Computed values

demicheleite-(Br) (BiSBr) (space group Pnma) by r2SCAN+D4 => directionally averaged hole effective mass (harmonic mean) 1.106 m_0
Ge₅SnO₆, atomically thin sheet by DFT (PBE) => directionally averaged hole effective mass (harmonic mean) 1.876 m_0
Li4SrSe2Br2 (space group P4/mmm), +1.5% uniaxial strain along [110] by DFT (PBE) => directionally averaged hole effective mass (harmonic mean) 0.859 m_0, strain-induced change in total energy 0.651 meV/atom, uniaxial stress (+ tensile, − compressive) 0.572 GPa
YSc2InN4 (space group I4/mmm) by LAK (remark: doubtful) => directionally averaged hole effective mass (harmonic mean) 0.551 m_0